First-principles data

DFT-PBE run on GeSn2N4 in Pm, monoclinic finished: a-axis lattice constant = 8.576 Å, b = 3.342 Å, cell parameter along the c axis = 8.618 Å, density = 5.632 g/cc, mean distance to the closest neighbouring atom = 1.956 Å, lattice angle β of the conventional cell = 119.1 °
DFT-PBE run on silver tantalum nitride AgTaN2 in R-3m, rhombohedral finished: mean atomic volume = 13 Å^3/atom
GLLB-SC run on GeSi2N4 in P21/m, monoclinic, ε_biax = +2% in the (001) plane finished: computed band gap = 5.1 eV
MACE-MPA-0 (machine-learned potential) run on CoAuIn3 intermetallic in P3m1, trigonal (remark: without LO-TO splitting) finished: top zone-centre optical mode = 181 1/cm